Task: estimate the HSE06 result for a neutral V-on-Ga antisite in V2FeGa in Ama2 (32-atom cell).
Answer: mean density of states in a window of roughly ±0.4 eV centred on EF 0.470 states/eV per atom

Q: What does LDA give for Mg-site Ag in MgSc₃Ru₂ in P4/mmm (doped with 25% silver)?
A: The mean density of states in a window of roughly ±0.4 eV centred on EF is 0.563 states/eV per atom.

Q: What does TM give for AuSn₂ in C2/c?
A: The mean density of states in a window of roughly ±0.4 eV centred on EF is 0.435 states/eV per atom.

Q: What does r2SCAN+SOC give for a neutral C vacancy in Sc₄GaC₂Sb in P6̄m2 (supercell of 32 atoms)?
A: The mean density of states in a window of roughly ±0.4 eV centred on EF is 0.414 states/eV per atom.

Task: estimate the HISS result for Nb₃Ni in Pm3̄n.
Answer: mean density of states in a window of roughly ±0.4 eV centred on EF 0.759 states/eV per atom

Q: What does rVV10 give for BaSbAs in P3m1?
A: The mean density of states in a window of roughly ±0.4 eV centred on EF is 0.315 states/eV per atom.

Q: What does AM05 give for a neutral Ce vacancy in CeAl₂Ge₂ in P3̄m1 (supercell of 30 atoms) (remark: doubtful)?
A: The mean density of states in a window of roughly ±0.4 eV centred on EF is 1.654 states/eV per atom, the spin polarization near the Fermi level is 53.76 % and the net spin magnetic moment per cell is 3.995 Bohr magnetons.

Task: estimate the HSE12 result for Al-site Ga (13-fold site) in Ti₆Ir₇Al₁₆ in Fm3̄m (substituted fraction x = 1/16) (remark: doubtful).
Answer: mean density of states in a window of roughly ±0.4 eV centred on EF 0.345 states/eV per atom

Task: estimate the HSE06 result for Cd substituting for Ta in Ta2AlC MAX phase in P63/mmc (1 in 16).
Answer: mean density of states in a window of roughly ±0.4 eV centred on EF 0.240 states/eV per atom

Q: What does HSE06 give for Mo substituting for W in Nb4WC2N3 in P-6m2 (1 in 4)?
A: The mean density of states in a window of roughly ±0.4 eV centred on EF is 0.265 states/eV per atom.

Q: What does BEEF-vdW give for SrMgAg₅ in I4̄m2?
A: The mean density of states in a window of roughly ±0.4 eV centred on EF is 0.362 states/eV per atom.

Q: What does PBEsol give for ordered Zr₁.₅Ti₀.₅MoN₃ in P1̄?
A: The mean density of states in a window of roughly ±0.4 eV centred on EF is 0.421 states/eV per atom.

Task: estimate the HSE06 result for Y₄ZnN₃ in P6₃/mmc.
Answer: mean density of states in a window of roughly ±0.4 eV centred on EF 0.318 states/eV per atom

Q: What does PBEsol give for Y-site Bi (12-fold site) in Y₈Te in P6̄2m (substituted fraction x = 1/24)?
A: The mean density of states in a window of roughly ±0.4 eV centred on EF is 1.201 states/eV per atom.

Task: estimate the HSE06 result for Pt-site Cu (4-fold site) in Ca₂TiPt₃Si₄ in C222 (substituted fraction x = 1/9).
Answer: mean density of states in a window of roughly ±0.4 eV centred on EF 0.344 states/eV per atom

Q: What does optPBE-vdW give for Sn substituting for Bi in LaPd6Bi in P4/mmm (1 in 4)?
A: The mean density of states in a window of roughly ±0.4 eV centred on EF is 0.373 states/eV per atom.